Computed values

the In-Au-Cu compound In<sub>4</sub>AuCu (space group I422) was studied in hybrid DFT (HSE06) (remark: without LO-TO splitting), where its highest phonon wavenumber at q = 0 (without LO–TO splitting) equals 171 1/cm.
Within hybrid DFT (HSE06), the Sr-Bi compound Sr<sub>2</sub>Bi<sub>3</sub> (space group Immm) (remark: without LO-TO splitting) is found to have a highest phonon wavenumber at q = 0 (without LO–TO splitting) of 125 1/cm.
MgZn5S2Se4 (space group Cm) (-1.5% uniaxial strain along [001], other dimensions held) was studied in DFT (r2SCAN) (remark: without LO-TO splitting), where its highest phonon wavenumber at q = 0 (without LO–TO splitting) equals 359 1/cm.
Within DFT (r2SCAN), the sodium actinium lanthanum selenide Na<sub>2</sub>AcLaSe<sub>4</sub> (space group P2/m) (remark: without LO-TO splitting) is found to have a highest phonon wavenumber at q = 0 (without LO–TO splitting) of 176 1/cm.
Within hybrid DFT (HSE06), Cu<sub>2</sub>YGeAs (space group I4mm) (in the YRu<sub>2</sub>GeAs lattice) (remark: without LO-TO splitting) is found to have a highest phonon wavenumber at q = 0 (without LO–TO splitting) of 284 1/cm.
the Rh-Pt-Ga compound Rh<sub>3</sub>PtGa<sub>2</sub> (space group P-3m1) was studied in hybrid DFT (HSE06) (remark: without LO-TO splitting), where its highest phonon wavenumber at q = 0 (without LO–TO splitting) equals 232 1/cm.
Within DFT (r2SCAN), the Mn-Pd-Ni compound Mn<sub>4</sub>Pd<sub>3</sub>Ni (space group P4/mmm) (remark: without LO-TO splitting) is found to have a highest phonon wavenumber at q = 0 (without LO–TO splitting) of 250 1/cm.
the yttrium rhodium nickel boride YRh<sub>2</sub>NiB (space group P4/mmm) (under uniaxial strain of +1% in the [100] direction) was studied in DFT-PBEsol (remark: without LO-TO splitting), where its highest phonon wavenumber at q = 0 (without LO–TO splitting) equals 555 1/cm.
the scandium rubidium oxide ScRbO<sub>2</sub> (space group P6<sub>3</sub>/mmc) was studied in r2SCAN+D3(BJ)-ATM (remark: without LO-TO splitting), where its highest phonon wavenumber at q = 0 (without LO–TO splitting) equals 616 1/cm.
the lutetium yttrium oxide LuYO<sub>3</sub> (space group P2<sub>1</sub>/m) was studied in DFT-PBEsol (remark: without LO-TO splitting), where its highest phonon wavenumber at q = 0 (without LO–TO splitting) equals 632 1/cm.
strontium hafnate (space group Cmcm) was studied in DFT-PBEsol (remark: without LO-TO splitting), where its highest phonon wavenumber at q = 0 (without LO–TO splitting) equals 731 1/cm.
Within hybrid DFT (HSE06), the aluminum carbide AlC<sub>2</sub> (space group P6/mmm) (in the AlB<sub>2</sub> lattice) (remark: without LO-TO splitting) is found to have a highest phonon wavenumber at q = 0 (without LO–TO splitting) of 363 1/cm.